Computed values

interstitial C at the metastable form of the coincidence interface of Si-terminated NiSi2(111) with N-terminated TiN(111), 1 solute per 0.88 nm², 7:12 surface unit cell match, twist angle 10.9°, TiN strain -2.8% and -2.8% | r2SCAN (remark: not checked against measurements; an idealized interface, with no sites tried inside the TiN; the clean interface may be only metastable; the conductor would break within itself first; the fracture surfaces are metastable) | interstitial-solute segregation energy to the TiN fracture surface from bulk NiSi2 (negative for favorable segregation) -3.34 eV
gaseous InMe2(OH2)⁺, singlet, cation of: aquadimethylindium | ωB97X-D3(BJ) | zero-point energy EZP 2.637 eV